Compound, Space group, System, Method, Remark, "Line resistivity at 295 K (5 nm CD, aspect ratio 1) [μΩ·cm]", "Line resistivity at 295 K (10 nm CD, aspect ratio 1) [μΩ·cm]", "Line resistivity at 295 K (20 nm CD, aspect ratio 1) [μΩ·cm]", "Line resistivity at 295 K (50 nm CD, aspect ratio 1) [μΩ·cm]"
MoNi3, Pmmn, "averaged over orientations, single crystal with fully diffuse surfaces, with the a axis shorter than b", RPBE + a Boltzmann size-effect model, not checked against measurements; its bulk resistivity comes from a calculation that missed its lab check, 85.7, 62.7, 51.5, 45.2
hexagonal close-packed Re, -, "no grain boundaries, completely diffuse surface scattering, orientation average", PBEsol + a Boltzmann size-effect model, not checked against measurements; the lattice has imaginary phonons at 295 K in one or more functionals, 25.0, 18.7, 15.5, 13.7